chlorine at the (001) twist boundary (Σ5) of fcc iridium, substituting for Ir, 1.35 solute atoms per nm² / PBEsol + Landauer transport (remark: the same calculation in r2SCAN missed its lab check on pure metals' clean boundaries; may not be converged) / change in specific resistance relative to the clean grain boundary: 0.057 fΩ m² / specific resistance: 0.658 fΩ m² / ⟨R⟩, average electron reflection probability: 57.3 % / Landauer conductance per unit area: 0.8711 ×10¹⁵ S/m²
Ni impurity in the coherent twin boundary (Σ3 [1-10](111) symmetric tilt) of FCC Cu, substituting for Cu, 6.02 solute atoms per nm² / LAK + Landauer transport (remark: the same calculation in r2SCAN missed its lab check on pure metals' clean boundaries; the solute hardly binds there; the solute's site lies off the boundary plane; may not be converged) / change in specific resistance relative to the clean grain boundary: 0.142 fΩ m² / specific resistance: 0.167 fΩ m² / ⟨R⟩, average electron reflection probability: 15.7 % / Landauer conductance per unit area: 0.9399 ×10¹⁵ S/m²